DFT results

Formula & Symmetry & System & Theory & Remark & Binding energy of the solute–vacancy pair (positive values mean binding) [eV] \\
\hline
ruthenium monosilicide & Pm$\bar{3}$m & vacancy-assisted Cu migration, replacing ruthenium, with a ruthenium-site vacancy as its partner & optB86b-vdW on r2SCAN geometries & not checked against measurements & 0.08 \\
AlMo$_{3}$ & Pm$\bar{3}$n & vacancy-assisted Ag migration, replacing molybdenum, with a molybdenum-site vacancy as its partner & PBEsol on r2SCAN geometries & not checked against measurements & 1.35 \\